r²SCAN with HSE06 band edges run on monoclinic Ba2B4Se13 (P21/c, No. 14), selenium-site chlorine, 4e (0.46, 0.23, 0.94), under optimal growth conditions for forming this defect finished: formation energy ΔEf with the Fermi level at the center of the bandgap = 1.06 eV